At the TASK level, interstitial H near the a-HfO₂/a-In₂O₃ interface (1.7 Å into the amorphous In2O3 from interface 2, bonded to 1 O at charge +1, bonded to 2 In at charge -1) (remark: one site in one model; shallow levels aren't counted) shows a stable charge across the gap of amorphous In2O3 of 1 e.